Relaxed structures from a DFT study of a Ge dangling bond (backed by three Si) near the interface of SiO2 on relaxed Si0.75Ge0.25(001)

They can include metastable forms and reference structures, such as a clean host or a free molecule. Learned potentials proposed many of the starting structures, and made any amorphous part.

A reaction's end (Ge24H5O73Si112, net moment 1 μB), relaxed in r2SCAN:
214
Lattice="10.9898 0 0 0 10.9898 0 0.0872 0.6446 30.3031" pbc="T T T"
H 3.038 9.125 0.034
O 5.877 9.317 0.088
O 10.649 5.252 0.17
O 10.973 0.357 0.327
O 3.711 10.815 0.443
Ge 6.685 1.342 0.529
Ge 1.726 7.262 0.553
Si 4.672 4.738 0.742
Si 1.023 1.524 0.823
Si 6.494 6.34 0.755
Si 9.884 10.208 0.793
Si 9.492 4.391 0.919
Si 5.754 8.464 1.503
Si 2.843 0.388 1.781
Si 2.854 5.659 1.945
Si 0.139 8.519 1.931
H 4.313 8.627 1.914
Si 5.626 2.961 1.958
Si 8.204 0.217 2.051
Si 10.835 2.943 2.183
Si 8.186 5.724 2.258
Si 1.597 9.829 3.23
Si 4.192 1.623 3.273
Si 1.427 4.303 3.305
Si 9.709 7.162 3.329
Si 6.917 9.664 3.255
Si 9.549 1.526 3.487
Si 6.97 4.178 3.492
Si 4.141 6.91 3.453
Ge 5.52 0.112 4.616
Ge 0.093 0.12 4.671
Si 2.809 2.945 4.676
Ge 0.05 5.692 4.689
Si 2.86 8.444 4.69
Si 8.33 8.458 4.708
Ge 5.542 5.561 4.802
Si 8.305 2.893 4.889
Ge 6.881 1.487 6.145
Ge 1.447 1.563 6.088
Si 9.687 4.312 6.144
Ge 1.447 7.085 6.1
Ge 6.963 7.051 6.104
Si 4.174 9.787 6.098
Si 9.681 9.777 6.115
Si 4.12 4.235 6.169
Si 2.816 0.158 7.473
Si 0.063 2.938 7.481
Si 5.506 2.884 7.517
Si 2.794 5.667 7.487
Si 8.315 5.662 7.503
Si 0.037 8.425 7.5
Si 5.547 8.436 7.462
Si 8.323 11.137 7.492
Si 9.669 1.563 8.825
Si 1.436 4.283 8.837
Si 6.93 4.264 8.826
Si 4.166 7.064 8.811
Si 1.443 9.779 8.837
Si 6.937 9.773 8.825
Si 4.143 1.534 8.865
Si 9.651 7.052 8.853
Si 2.809 2.94 10.203
Si 8.319 2.926 10.195
Ge 11.01 5.63 10.21
Ge 5.522 5.653 10.184
Si 2.818 8.419 10.203
Si 8.282 8.43 10.196
Ge 5.548 11.144 10.221
Ge 0.051 11.16 10.216
Ge 1.452 1.595 11.636
Ge 6.953 1.582 11.627
Si 4.148 4.288 11.593
Si 9.641 4.26 11.62
Ge 1.437 7.02 11.598
Ge 6.909 7.06 11.603
Si 4.17 9.768 11.602
Si 9.629 9.774 11.571
Si 10.971 8.387 12.902
Si 0.042 2.961 13.026
Si 5.551 3.001 12.97
Si 2.784 5.602 12.998
Si 8.279 5.647 12.952
Si 5.501 8.411 12.998
Si 8.33 11.149 12.983
Si 2.857 11.168 12.963
Si 1.373 9.774 14.152
Si 4.252 1.592 14.306
Si 9.653 1.588 14.346
Si 4.076 7.038 14.325
Si 9.651 6.977 14.298
Si 6.965 9.739 14.301
Si 1.437 4.268 14.445
Si 6.873 4.402 14.368
Si 8.28 3.017 15.641
Si 2.639 8.412 15.577
Ge 0.07 11.131 15.644
Si 8.333 8.373 15.658
Ge 5.672 11.17 15.669
Si 2.823 2.823 15.753
Ge 0.059 5.722 15.826
Ge 5.462 5.805 15.8
Ge 3.742 10.142 16.712
Si 2.004 0.816 16.843
Si 10.11 9.336 16.863
Si 7.097 1.583 17.013
Si 0.874 7.699 16.985
Si 4.193 4.236 17.088
Si 6.875 7.252 17.145
Ge 9.737 4.137 17.19
H 10.74 3.072 17.649
O 8.342 0.958 17.913
O 7.515 6.125 18.122
O 3.256 5.081 18.189
O 6.287 8.394 18.184
H 3.925 9.746 18.165
Si 5.455 2.628 18.285
O 9.712 9.76 18.414
O 1.829 0.672 18.507
O 1.104 7.6 18.637
O 4.331 1.498 18.695
Si 8.719 5.425 18.935
Si 8.811 10.931 19.076
O 0.844 5.112 19.314
Si 2.882 1.511 19.414
O 2.218 2.963 19.37
Si 2.34 4.538 19.415
O 9.739 6.594 19.442
O 6.069 3.148 19.694
Si 0.35 6.611 19.674
Si 6.424 9.063 19.656
O 7.447 10.306 19.682
O 9.678 0.714 20.219
O 4.972 9.594 20.176
O 8.056 4.751 20.259
Si 6.602 4.232 20.748
O 5.508 5.419 20.841
O 6.95 7.99 20.767
O 3.108 1.075 20.939
O 2.945 4.916 20.855
O 3.753 7.389 20.87
O 0.734 6.91 21.208
Si 4.079 5.901 21.408
Si 4.151 8.869 21.382
Si 10.222 11.308 21.697
O 2.828 9.664 21.836
O 9.921 9.731 21.858
O 0.817 0.5 21.95
Si 2.399 11.211 22.105
O 6.768 3.491 22.162
Si 6.694 8.036 22.373
O 5.22 8.692 22.612
O 9.404 1.136 22.821
Si 0.396 6.638 22.762
O 4.01 5.875 23.017
O 6.813 6.544 22.956
O 10.885 5.145 23.146
O 10.071 7.487 23.116
O 7.791 8.931 23.132
Si 9.4 8.93 23.151
O 2.941 0.624 23.567
O 4.94 2.282 23.685
Si 6.312 3.115 23.66
O 1.706 6.99 23.655
Si 9.003 1.83 24.225
O 7.434 2.154 24.282
Si 3.071 6.341 24.254
O 9.849 3.174 24.383
Si 9.988 4.763 24.447
Si 6.998 5.886 24.424
O 6.162 4.497 24.5
O 9.861 9.56 24.528
Si 3.916 1.416 24.585
O 8.555 5.503 24.561
O 2.769 5.037 25.142
O 3.856 7.424 25.162
O 3.022 2.445 25.446
O 9.302 0.901 25.504
O 6.452 6.962 25.515
O 4.688 11.433 25.632
O 10.782 5.161 25.791
Si 10.027 10.492 25.796
O 0.628 10.692 25.988
Si 3.127 3.87 26.184
Si 5.088 7.55 26.217
O 5.199 9.095 26.692
O 4.558 4.074 26.905
Si 4.494 10.532 26.978
O 9.395 9.794 27.116
O 2.907 10.358 27.223
O 2.088 3.89 27.392
Si 10.516 5.137 27.374
Si 1.409 10.877 27.389
O 4.822 6.624 27.517
O 9.032 5.695 27.723
O 1.269 1.43 27.797
O 10.655 3.628 27.998
Si 5.098 5.108 28.022
O 0.625 6.147 28.024
O 6.668 4.748 28.151
Si 1.126 2.955 28.259
O 5.066 11.272 28.32
O 0.64 9.975 28.495
Si 10.063 9.523 28.561
Si 7.904 5.495 28.863
O 10.071 7.984 29.017
Si 0.296 6.959 29.387
O 4.403 4.952 29.48
O 7.31 6.862 29.542
H 7.582 2.517 29.666
O 9.276 10.359 29.693
O 1.564 3.027 29.809
Si 5.256 11.352 29.947
O 8.547 4.555 30.032
O 3.103 8.846 30.053

A reaction's end (Ge24H5O73Si112, net moment 1 μB), relaxed in r2SCAN:
214
Lattice="10.9898 0 0 0 10.9898 0 0.0872 0.6446 30.3031" pbc="T T T"
O 10.599 5.234 0.135
O 10.9 0.382 0.31
O 5.266 9.112 0.413
O 3.488 10.933 0.403
Ge 6.585 1.23 0.568
Ge 1.713 7.358 0.594
Si 4.662 4.722 0.692
Si 6.555 6.258 0.732
Si 0.943 1.539 0.85
Si 9.847 10.204 0.794
Si 9.484 4.359 0.921
Si 5.759 8.23 1.743
Si 2.708 0.388 1.821
Si 5.55 2.925 1.948
Si 2.843 5.701 1.891
Si 0.054 8.505 1.954
Si 8.185 0.217 2.059
Si 10.81 2.967 2.213
Si 8.181 5.664 2.281
Si 4.186 7.099 3.238
Si 4.114 1.614 3.278
Si 1.426 4.34 3.288
Si 6.917 9.68 3.285
Si 1.5 9.824 3.252
Si 9.636 7.164 3.355
Si 9.506 1.553 3.501
Si 6.895 4.16 3.483
Ge 5.474 0.124 4.616
Si 2.833 8.457 4.645
Ge 0.04 0.14 4.689
Si 2.769 2.968 4.68
Ge 0.023 5.707 4.68
Ge 5.474 5.652 4.699
Si 8.289 8.456 4.755
Si 8.248 2.911 4.896
Ge 6.844 1.492 6.148
Ge 1.409 1.584 6.091
Si 4.102 4.298 6.115
Si 9.656 4.325 6.134
Ge 6.904 7.048 6.106
Ge 1.435 7.101 6.075
Si 4.131 9.788 6.085
Si 9.649 9.791 6.133
Si 2.786 0.173 7.464
Si 5.474 2.928 7.482
Si 0.025 2.952 7.482
Si 2.766 5.682 7.474
Si 8.284 5.673 7.495
Si 0.027 8.437 7.489
Si 5.502 8.445 7.46
Si 8.285 11.146 7.501
Si 4.118 1.565 8.838
Si 9.638 1.574 8.827
Si 1.408 4.299 8.827
Si 6.906 4.275 8.819
Si 4.131 7.074 8.812
Si 9.629 7.068 8.838
Si 1.423 9.792 8.834
Si 6.9 9.78 8.824
Si 8.293 2.938 10.195
Si 2.784 2.955 10.193
Ge 10.986 5.647 10.203
Ge 5.498 5.665 10.178
Si 2.794 8.433 10.205
Si 8.26 8.442 10.187
Ge 0.029 11.172 10.212
Ge 5.519 11.17 10.206
Ge 1.435 1.607 11.629
Ge 6.931 1.592 11.626
Si 4.128 4.297 11.587
Si 9.623 4.272 11.615
Ge 1.416 7.032 11.598
Ge 6.892 7.069 11.595
Si 4.151 9.786 11.595
Si 9.609 9.785 11.566
Si 8.262 5.658 12.948
Si 10.953 8.402 12.9
Si 5.531 3.013 12.969
Si 11.018 2.972 13.02
Si 2.769 5.613 12.995
Si 5.487 8.425 12.989
Si 2.841 11.182 12.96
Si 8.313 11.159 12.98
Si 1.36 9.787 14.149
Si 4.239 1.601 14.309
Si 9.642 1.598 14.341
Si 4.067 7.049 14.321
Si 9.638 6.987 14.292
Si 6.953 9.746 14.298
Si 1.426 4.275 14.442
Si 6.858 4.412 14.367
Si 8.272 3.027 15.636
Si 2.63 8.425 15.571
Ge 0.062 11.146 15.645
Si 8.326 8.382 15.654
Ge 5.665 11.178 15.671
Si 2.813 2.833 15.758
Ge 0.049 5.732 15.817
Ge 5.454 5.819 15.804
Ge 3.734 10.15 16.715
Si 1.996 0.826 16.852
Si 10.104 9.346 16.858
Si 7.101 1.589 17.013
Si 0.866 7.707 16.976
Si 4.19 4.242 17.091
Si 6.878 7.263 17.149
Ge 9.73 4.15 17.184
H 10.736 3.086 17.641
O 8.354 0.979 17.918
O 7.515 6.141 18.136
O 3.259 5.075 18.206
O 6.303 8.418 18.182
H 3.919 9.746 18.166
Si 5.458 2.63 18.281
O 9.712 9.769 18.412
O 1.826 0.681 18.518
O 1.1 7.601 18.627
O 4.328 1.504 18.689
Si 8.72 5.429 18.939
Si 8.828 10.95 19.077
O 0.849 5.114 19.328
Si 2.887 1.511 19.423
O 2.22 2.962 19.406
Si 2.344 4.538 19.432
O 9.743 6.591 19.459
O 6.074 3.136 19.694
Si 0.356 6.616 19.674
Si 6.449 9.082 19.654
O 7.461 10.335 19.69
O 9.712 0.72 20.218
O 4.997 9.596 20.189
O 8.064 4.736 20.259
Si 6.609 4.22 20.747
O 5.522 5.415 20.823
O 6.997 8.005 20.752
O 3.137 1.064 20.944
O 2.951 4.925 20.87
O 3.779 7.389 20.891
O 0.757 6.936 21.201
Si 4.104 5.895 21.411
Si 4.191 8.864 21.399
Si 10.261 11.311 21.694
O 2.873 9.659 21.867
O 9.953 9.734 21.851
O 0.856 0.493 21.968
Si 2.44 11.206 22.121
O 6.75 3.478 22.164
Si 6.751 8.029 22.358
O 5.275 8.675 22.615
O 9.448 1.143 22.821
Si 0.456 6.659 22.76
O 6.891 6.525 22.909
O 4.061 5.844 23.021
O 10.141 7.508 23.149
O 7.842 8.916 23.138
O 10.961 5.163 23.151
Si 9.451 8.942 23.156
O 2.996 0.618 23.583
O 1.778 7.006 23.637
Si 6.354 3.126 23.684
O 4.994 2.276 23.779
Si 9.068 1.853 24.222
Si 3.127 6.341 24.25
O 7.502 2.185 24.287
O 9.93 3.187 24.368
Si 7.08 5.898 24.39
O 6.228 4.522 24.505
Si 10.067 4.775 24.451
O 8.632 5.51 24.549
O 9.915 9.606 24.519
Si 3.923 1.424 24.632
O 3.927 7.435 25.132
O 2.811 5.066 25.174
O 2.985 2.464 25.429
O 6.547 7.017 25.446
O 9.366 0.936 25.512
O 4.641 11.457 25.744
O 10.851 5.17 25.802
Si 10.075 10.519 25.8
O 0.678 10.714 26.017
Si 3.159 3.873 26.19
Si 5.173 7.534 26.17
O 5.238 9.072 26.697
O 4.62 4.003 26.866
Si 4.506 10.483 27.037
O 9.427 9.817 27.108
O 2.915 10.225 27.302
O 2.172 3.909 27.443
Si 10.59 5.125 27.39
O 4.942 6.549 27.422
Si 1.442 10.876 27.427
O 9.091 5.636 27.737
O 1.426 1.433 27.82
O 10.732 3.599 27.975
Si 5.17 5.045 27.974
O 6.732 4.665 28.12
O 0.674 6.15 28.059
Si 1.204 2.955 28.288
O 0.639 10.007 28.53
O 5.046 11.094 28.458
H 3.154 8.739 28.588
Si 10.063 9.527 28.566
Si 7.953 5.408 28.859
O 10.087 7.984 28.984
O 3.536 8.184 29.285
O 4.451 4.924 29.422
Si 0.308 6.972 29.42
O 7.364 6.789 29.52
H 7.366 2.384 29.619
H 4.236 8.722 29.698
O 9.241 10.34 29.691
O 1.562 3.029 29.853
O 8.544 4.46 30.05
Si 5.058 11.25 30.104

A reaction's end (Ge24H5O73Si112, net moment 1 μB), relaxed in r2SCAN:
214
Lattice="10.9898 0 0 0 10.9898 0 0.0872 0.6446 30.3031" pbc="T T T"
O 3.792 0.499 -0.002
O 10.66 5.269 0.18
H 3.635 8.59 0.161
O 10.938 0.327 0.333
Ge 6.812 1.271 0.524
Ge 1.721 7.277 0.537
O 5.228 9.354 0.516
Si 4.712 4.729 0.714
Si 6.557 6.342 0.705
Si 0.989 1.49 0.81
Si 9.882 10.162 0.819
Si 9.517 4.378 0.913
Si 2.998 0.475 1.467
Si 5.775 8.342 1.722
H 2.938 10.012 1.824
Si 5.657 2.921 1.913
Si 2.897 5.702 1.914
Si 0.106 8.479 1.958
Si 8.258 0.211 2.101
Si 10.861 2.939 2.191
Si 8.189 5.695 2.258
Si 4.165 1.608 3.204
Si 4.196 7.173 3.228
Si 1.444 4.345 3.279
Si 9.671 7.152 3.345
Si 6.951 9.701 3.307
Si 9.529 1.589 3.525
Si 6.908 4.202 3.472
Si 1.301 9.766 3.488
Ge 5.482 0.135 4.604
Si 2.806 2.952 4.628
Ge 0.04 5.699 4.685
Ge 5.47 5.686 4.683
Si 2.827 8.473 4.694
Ge 10.94 0.177 4.819
Si 8.321 8.458 4.752
Si 8.244 2.947 4.894
Ge 6.845 1.508 6.141
Ge 1.444 1.6 6.093
Si 4.104 4.3 6.091
Si 9.668 4.329 6.144
Ge 1.435 7.09 6.101
Ge 6.922 7.052 6.098
Si 4.147 9.809 6.098
Si 9.597 9.785 6.211
Si 2.799 0.183 7.477
Si 8.245 0.168 7.541
Si 5.477 2.941 7.476
Si 0.043 2.956 7.485
Si 2.772 5.665 7.481
Si 8.292 5.678 7.499
Si 0.029 8.437 7.511
Si 5.518 8.449 7.459
Si 4.124 1.58 8.846
Si 9.645 1.578 8.828
Si 1.409 4.3 8.844
Si 6.911 4.279 8.819
Si 4.139 7.071 8.805
Si 1.43 9.798 8.841
Si 9.627 7.071 8.854
Si 6.878 9.786 8.855
Si 8.297 2.941 10.196
Si 2.784 2.957 10.204
Ge 10.984 5.648 10.214
Ge 5.502 5.666 10.18
Si 2.8 8.431 10.203
Si 8.256 8.447 10.199
Ge 0.029 11.173 10.218
Ge 5.504 11.178 10.227
Ge 1.434 1.605 11.636
Ge 6.935 1.594 11.63
Si 4.131 4.3 11.592
Si 9.621 4.271 11.623
Ge 1.419 7.034 11.6
Ge 6.891 7.067 11.602
Si 4.143 9.784 11.605
Si 9.61 9.786 11.572
Si 10.953 8.399 12.903
Si 5.532 3.012 12.972
Si 11.016 2.97 13.026
Si 2.768 5.613 12.997
Si 8.258 5.655 12.955
Si 5.484 8.423 12.993
Si 2.833 11.178 12.969
Si 8.312 11.158 12.985
Si 1.353 9.784 14.156
Si 4.237 1.598 14.308
Si 9.639 1.595 14.346
Si 4.063 7.047 14.324
Si 9.636 6.984 14.295
Si 6.951 9.743 14.299
Si 1.427 4.273 14.445
Si 6.855 4.408 14.375
Si 8.267 3.02 15.642
Si 2.627 8.421 15.573
Ge 0.054 11.141 15.65
Si 8.32 8.376 15.657
Ge 5.66 11.172 15.668
Si 2.812 2.827 15.758
Ge 0.046 5.726 15.819
Ge 5.446 5.812 15.806
Ge 3.731 10.146 16.715
Si 1.991 0.82 16.849
Si 10.098 9.339 16.86
Si 7.093 1.578 17.014
Si 0.862 7.703 16.973
Si 4.186 4.235 17.096
Si 6.87 7.252 17.15
Ge 9.731 4.14 17.185
H 10.737 3.076 17.639
O 8.338 0.96 17.921
O 7.507 6.12 18.123
O 3.243 5.066 18.2
O 6.295 8.398 18.192
H 3.92 9.746 18.167
Si 5.453 2.619 18.287
O 9.703 9.756 18.414
O 1.817 0.669 18.512
O 1.099 7.598 18.622
O 4.316 1.503 18.695
Si 8.716 5.422 18.933
Si 8.813 10.932 19.082
O 0.834 5.111 19.323
Si 2.871 1.503 19.424
O 2.198 2.952 19.396
Si 2.326 4.528 19.426
O 9.733 6.595 19.438
O 6.097 3.106 19.693
Si 0.344 6.616 19.666
Si 6.436 9.061 19.665
O 7.45 10.311 19.695
O 9.696 0.703 20.222
O 4.981 9.58 20.188
O 8.066 4.735 20.256
Si 6.62 4.195 20.748
O 5.514 5.371 20.826
O 6.972 7.986 20.77
O 3.113 1.051 20.942
O 2.936 4.91 20.862
O 3.785 7.364 20.887
O 0.734 6.941 21.192
Si 4.098 5.867 21.408
Si 4.173 8.846 21.396
Si 10.24 11.289 21.7
O 2.846 9.636 21.846
O 9.917 9.716 21.859
O 0.836 11.454 21.964
Si 2.42 11.182 22.115
O 6.796 3.451 22.161
Si 6.716 8.015 22.377
O 5.246 8.677 22.623
Si 0.426 6.638 22.745
O 9.435 1.126 22.825
O 6.821 6.511 22.933
O 4.045 5.812 23.015
O 10.906 5.141 23.098
O 10.123 7.494 23.157
O 7.816 8.887 23.158
Si 9.424 8.924 23.169
O 2.979 0.589 23.574
O 1.75 6.951 23.627
O 4.991 2.228 23.702
Si 6.354 3.075 23.665
Si 9.066 1.83 24.232
Si 3.094 6.281 24.241
O 7.495 2.143 24.301
O 9.911 3.177 24.362
Si 10.025 4.767 24.41
Si 7.021 5.85 24.398
O 6.189 4.462 24.493
O 8.579 5.477 24.52
O 9.882 9.589 24.531
Si 3.956 1.372 24.6
O 2.779 4.983 25.133
O 3.876 7.363 25.146
O 9.414 0.931 25.519
O 3.053 2.399 25.455
O 6.481 6.918 25.496
O 10.814 5.204 25.748
O 4.732 11.4 25.655
Si 10.093 10.497 25.81
O 0.702 10.626 26.017
Si 3.148 3.827 26.186
Si 5.112 7.494 26.189
O 5.216 9.035 26.646
O 4.585 4.038 26.895
Si 4.564 10.478 26.991
O 9.418 9.824 27.122
Si 10.534 5.139 27.329
O 2.98 10.395 27.304
O 2.117 3.858 27.401
Si 1.456 10.856 27.434
O 4.851 6.588 27.501
O 9.043 5.683 27.674
O 1.257 1.413 27.803
O 10.654 3.615 27.909
Si 5.119 5.074 28.012
O 0.636 6.125 28.025
Si 1.11 2.942 28.241
O 6.689 4.72 28.159
O 5.304 11.071 28.325
O 0.648 9.968 28.525
Si 10.071 9.521 28.568
Si 7.937 5.481 28.832
O 10.07 7.969 28.981
Si 0.297 6.958 29.374
O 4.41 4.94 29.463
O 7.366 6.867 29.497
H 7.739 2.466 29.692
O 9.259 10.313 29.722
O 1.454 3.051 29.809
Si 5.284 11.391 29.929
O 8.585 4.556 30.009
O 2.934 8.987 29.966

A reaction's end (Ge24H5O73Si112, net moment 1 μB), relaxed in r2SCAN:
214
Lattice="10.9898 0 0 0 10.9898 0 0.0872 0.6446 30.3031" pbc="T T T"
O 10.602 5.231 0.134
O 10.9 0.383 0.311
O 5.262 9.112 0.415
O 3.488 10.937 0.403
Ge 6.586 1.23 0.568
Ge 1.713 7.359 0.596
Si 4.662 4.722 0.692
Si 6.554 6.26 0.732
Si 9.847 10.206 0.794
Si 0.943 1.541 0.851
Si 9.484 4.361 0.921
Si 5.759 8.231 1.745
Si 2.708 0.391 1.822
Si 5.551 2.926 1.948
Si 2.845 5.702 1.892
Si 0.056 8.508 1.956
Si 8.185 0.218 2.06
Si 10.809 2.969 2.213
Si 8.181 5.667 2.28
Si 4.186 7.101 3.239
Si 4.115 1.616 3.279
Si 1.425 4.342 3.288
Si 6.917 9.682 3.286
Si 1.501 9.827 3.252
Si 9.637 7.165 3.355
Si 9.506 1.555 3.502
Si 6.897 4.162 3.483
Ge 5.475 0.126 4.617
Si 2.833 8.459 4.646
Ge 0.04 0.141 4.69
Si 2.769 2.97 4.681
Ge 0.024 5.709 4.68
Ge 5.476 5.653 4.698
Si 8.29 8.457 4.755
Si 8.248 2.913 4.897
Ge 6.845 1.494 6.149
Ge 1.41 1.585 6.091
Si 4.103 4.3 6.115
Si 9.656 4.327 6.134
Ge 6.906 7.049 6.106
Ge 1.436 7.103 6.076
Si 4.132 9.79 6.086
Si 9.649 9.793 6.134
Si 2.787 0.174 7.464
Si 5.475 2.93 7.483
Si 0.026 2.954 7.482
Si 2.767 5.683 7.474
Si 8.284 5.674 7.495
Si 0.028 8.438 7.489
Si 5.503 8.446 7.46
Si 8.286 11.147 7.501
Si 4.119 1.566 8.838
Si 9.639 1.575 8.827
Si 1.41 4.3 8.827
Si 6.907 4.276 8.82
Si 4.132 7.075 8.812
Si 9.63 7.069 8.838
Si 1.424 9.793 8.834
Si 6.901 9.781 8.824
Si 8.294 2.939 10.195
Si 2.784 2.956 10.193
Ge 10.987 5.647 10.202
Ge 5.499 5.666 10.178
Si 2.795 8.434 10.204
Si 8.261 8.443 10.187
Ge 0.03 11.173 10.212
Ge 5.52 11.17 10.206
Ge 1.436 1.607 11.629
Ge 6.932 1.592 11.626
Si 4.129 4.297 11.587
Si 9.624 4.272 11.614
Ge 1.417 7.032 11.598
Ge 6.893 7.069 11.595
Si 4.152 9.786 11.595
Si 9.61 9.785 11.566
Si 8.263 5.658 12.948
Si 10.954 8.402 12.9
Si 5.532 3.013 12.969
Si 11.019 2.973 13.019
Si 2.77 5.613 12.995
Si 5.488 8.425 12.989
Si 2.842 11.182 12.96
Si 8.314 11.159 12.98
Si 1.361 9.786 14.149
Si 4.24 1.601 14.309
Si 9.644 1.598 14.341
Si 4.068 7.049 14.32
Si 9.639 6.987 14.292
Si 6.954 9.746 14.298
Si 1.427 4.275 14.442
Si 6.859 4.412 14.367
Si 8.273 3.027 15.636
Si 2.631 8.424 15.571
Ge 0.063 11.145 15.645
Si 8.327 8.381 15.655
Ge 5.666 11.177 15.671
Si 2.813 2.832 15.758
Ge 0.049 5.732 15.818
Ge 5.455 5.818 15.803
Ge 3.735 10.149 16.714
Si 1.997 0.825 16.852
Si 10.105 9.345 16.858
Si 7.103 1.588 17.013
Si 0.867 7.706 16.977
Si 4.191 4.241 17.089
Si 6.878 7.262 17.149
Ge 9.731 4.149 17.183
H 10.736 3.085 17.641
O 8.355 0.979 17.918
O 7.515 6.14 18.135
O 3.261 5.075 18.203
O 6.304 8.417 18.182
H 3.92 9.745 18.166
Si 5.459 2.629 18.28
O 9.713 9.769 18.412
O 1.828 0.679 18.519
O 1.101 7.599 18.627
O 4.33 1.502 18.688
Si 8.72 5.427 18.939
Si 8.829 10.949 19.078
O 0.85 5.111 19.324
Si 2.89 1.51 19.423
O 2.224 2.961 19.404
Si 2.345 4.537 19.429
O 9.744 6.589 19.458
O 6.073 3.138 19.693
Si 0.356 6.612 19.673
Si 6.45 9.081 19.654
O 7.461 10.334 19.689
O 9.712 0.72 20.22
O 4.997 9.596 20.189
O 8.064 4.736 20.259
Si 6.607 4.221 20.746
O 5.522 5.418 20.822
O 6.998 8.005 20.752
O 3.14 1.064 20.944
O 2.951 4.925 20.867
O 3.777 7.389 20.889
O 0.757 6.926 21.201
Si 4.102 5.896 21.409
Si 4.191 8.864 21.398
Si 10.262 11.313 21.695
O 2.874 9.659 21.867
O 9.956 9.736 21.856
O 0.858 0.495 21.965
Si 2.442 11.206 22.12
O 6.746 3.479 22.163
Si 6.751 8.029 22.358
O 5.275 8.674 22.614
O 9.453 1.148 22.822
Si 0.452 6.651 22.759
O 6.892 6.525 22.909
O 4.059 5.844 23.02
O 10.135 7.501 23.14
O 7.842 8.918 23.137
O 10.956 5.156 23.152
Si 9.451 8.938 23.156
O 2.996 0.617 23.583
O 1.772 7 23.638
Si 6.351 3.127 23.683
O 4.991 2.278 23.78
Si 9.065 1.851 24.224
Si 3.124 6.338 24.249
O 7.5 2.185 24.283
O 9.928 3.183 24.386
Si 7.078 5.898 24.391
O 6.226 4.523 24.505
Si 10.064 4.773 24.456
O 9.919 9.591 24.523
Si 3.922 1.423 24.633
O 8.629 5.508 24.552
O 3.922 7.434 25.131
O 2.812 5.062 25.172
O 2.983 2.46 25.432
O 6.543 7.017 25.446
O 9.353 0.923 25.508
O 4.642 11.456 25.744
O 10.851 5.176 25.803
Si 10.071 10.512 25.8
O 0.672 10.716 26.018
Si 3.158 3.87 26.191
Si 5.169 7.533 26.169
O 5.233 9.07 26.697
O 4.62 4 26.867
Si 4.504 10.483 27.038
O 9.425 9.81 27.11
O 2.912 10.228 27.302
O 2.171 3.91 27.444
Si 10.59 5.13 27.39
O 4.938 6.547 27.42
Si 1.438 10.879 27.427
O 9.091 5.641 27.738
O 1.419 1.436 27.822
O 10.731 3.605 27.975
Si 5.17 5.044 27.974
O 6.733 4.667 28.117
O 0.675 6.156 28.059
Si 1.201 2.958 28.288
O 0.637 10.007 28.53
O 5.044 11.092 28.459
H 3.15 8.74 28.589
Si 10.061 9.527 28.569
Si 7.952 5.411 28.858
O 10.086 7.985 28.992
O 3.537 8.185 29.283
O 4.452 4.924 29.422
Si 0.309 6.973 29.422
O 7.361 6.792 29.519
H 7.367 2.383 29.619
H 4.232 8.728 29.7
O 9.24 10.343 29.691
O 1.561 3.031 29.853
O 8.544 4.463 30.049
Si 5.057 11.251 30.105
